Computed values

Crystal	Symmetry	Case	Theory	Remark	Result
PtZrS4	-	atomically thin sheet, with the lattice vectors of HfZrS4	r²SCAN+rVV10	-	directionally averaged hole effective mass (harmonic mean) 0.720 m0
Ge2N2O	Cmc21	-3% biaxial strain in the (010) plane, other dimensions held	DFT (PBE)	doubtful	directionally averaged hole effective mass (harmonic mean) 1.444 m0; strain-induced change in total energy 19.14 meV/atom